Calculated properties

Within PW6B95-D3(BJ)//ωB97X-D3(BJ), the gas-phase proton-transfer reaction Ta(OH)2I3 + H2O → Ta(OH)3I2 + HI (remark: the same calculation in ωB97M-V missed its lab check on transition metals' reaction enthalpies) is found to have a reaction enthalpy at 298 K of -4.0 kJ/mol. Within PW6B95-D3(BJ)//ωB97X-D3(BJ), the gas-phase protolysis TaHCp2Cl2 + HCl → TaCp2Cl3 + H2 (remark: the same calculation in ωB97M-V missed its lab check on transition metals' reaction enthalpies) is found to have a reaction enthalpy at 298 K of -47.2 kJ/mol. Within PBE0-D3(BJ)//ωB97X-D3(BJ), the gas-phase protolysis Ni(CH2CHCH2)2 + PH3 → Ni(CH2CHCH2)(PH2) + CH3CHCH2 (remark: the same calculation in ωB97M-V missed its lab check on transition metals' reaction enthalpies) is found to have a reaction enthalpy at 298 K of 61.1 kJ/mol. Within PBE0-D3(BJ)//ωB97X-D3(BJ), the gas-phase abstraction pathway from RuCl2(CO)3 + SiCl3 to RuCl(CO)3 + SiCl4 (remark: the same calculation in ωB97M-V missed its lab check on transition metals' reaction enthalpies) is found to have a reaction enthalpy at 298 K of -152.4 kJ/mol.